An In atom (with a share of the trapped electrons; neighbours O at 2.17, 2.19, 2.26, 2.29 and 2.35 Å; nearest metal In at 2.95 Å; 2.68 Å from the defect) at interstitial H (charge -1; as a hydroxyl; nearest metals Ga at 2.4 Å, Ga at 2.5 Å, Zn at 2.5 Å, In at 2.7 Å and In at 2.7 Å) in a-In–Ga–Zn–O with cation ratio In:Ga:Zn = 3:2:1 was studied in HSE06 ΔSCF on r2SCAN geometries (remark: not checked against measurements; a learned potential made the glass; it may ionize in a larger cell; metals trap two of the electrons, and in HSE06 such forms are almost never as stable as charge +1; without the cell's charged background, about 0.2 eV higher per unit of positive charge), where its In 3d BE shift vs. mean In BE of the defect-free film equals -0.47 eV.
the Si-O bond-breaking step in wet etching of Ti silicate by aqueous HF (cluster model Si(OH)3-OTi(OH)3) (3 extra explicit H2O, [etchant] = 1 M, associative pathway) was studied in PBE0-D3(BJ)/SMD//B3LYP-D4 (remark: this method missed its lab check; includes the metal's uptake of water; the metal may hold too few waters; forms with a further bridge, which can be much lower, were left out), where its complexation free energy at 25 °C (reactant complex minus separated reactants) equals 0.7 kJ/mol, its G(TS1) − G(separated reactants) for Si–F formation at 25 °C equals 42.8 kJ/mol, its ΔG of the adduct intermediate with respect to the separate reactants at 25 °C equals 16.5 kJ/mol and its Gibbs free energy of TS2 (Si–O bond cleavage) relative to the separated reactants at 25 °C equals 44.7 kJ/mol.